Computed values

| compound | symmetry | method | remark | result |
|---|---|---|---|---|
| cubic PuRbCs2F6 | #225 | DFT (r2SCAN) | - | splitting between the top valence band and the next same-spin band 0.20 eV |
| Mg3InBi | Cmcm | r2SCAN+rVV10 | - | width of the hyperbolic region 0.00 eV; interband ε2 averaged over 800–2500 nm 55 |
| monoclinic Ga2Cd3Te6 | #5 | r2SCAN+rVV10 | - | formation enthalpy -0.5 eV/atom |
| V6W5Mn | Immm | DFT (r2SCAN) | - | elastic stiffness C11 334 GPa; elastic stiffness C12 149 GPa; elastic stiffness C13 182 GPa; elastic stiffness C22 385 GPa; elastic stiffness C23 132 GPa; elastic stiffness C33 322 GPa |
| rhombohedral Sc3CeRb4Te8 | #166 | r2SCAN+rVV10 | - | average Bader charge of Rb 0.77 e; average Bader charge of Ce 1.68 e; average Bader charge of Sc 1.73 e; average Bader charge of Te -1.24 e |
| rhombohedral Rh8YCa3 | #160 | DFT (r2SCAN) | - | resistivity × MFP, worst axis 11.0 ×10⁻¹⁶ Ω m² |
| cubic Cr4AlNiS8 | #216 | DFT (r2SCAN) | - | max. atomic-sphere spin moment ms 2.70 μ_B |
| triclinic C14H14N2 | #2 | r2SCAN+rVV10 | - | average Bader charge of C 0.04 e; average Bader charge of H 0.08 e; average Bader charge of N -0.83 e |
| rhombohedral Ga4Pd2RuY | #166 | DFT (r2SCAN) | metallic, and in good metals electrons carry most of the heat | K/μ 2.38; speed of sound (longitudinal) 4.66 km/s; transverse speed of sound 2.42 km/s; vm 2.71 km/s; Debye characteristic temperature 315 K; minimum lattice thermal conductivity 0.81 W/mK |
| cubic GaRhBa | #198 | DFT (r2SCAN) | - | ε′(633 nm) 0.36; Im(ε) at 633 nm 20 |
| trigonal NpPdNiO6 | #163 | r2SCAN+U | - | in-plane electron effective mass m*ab 3.9 mₑ; effective mass of electrons along the crystallographic c axis 5.0 mₑ |
| Ca7Rh2Au2 | Imm2 | DFT (r2SCAN) | - | ε′(633 nm) -5.4; Im(ε) at 633 nm 14 |